Simulation summary

Task: estimate the r²SCAN+rVV10 result for the reaction Nb-O + NH3 → Nb-NH2 + H-O of one molecule with one Nb-O bond in Nb2O5 in non-crystalline form (one 1.84 Å bond in a 132° Nb–O–Nb bridge, selected for low TS energy, attacked Nb center bearing 5 O, leaving O shared by 2 Nb, evaluated prior to the molecule's arrival) (remark: a learned potential made the glass).
Answer: Bader atomic charge Q of the attacked niobium centre 2.81 e and Bader effective charge of the departing O atom -1.11 e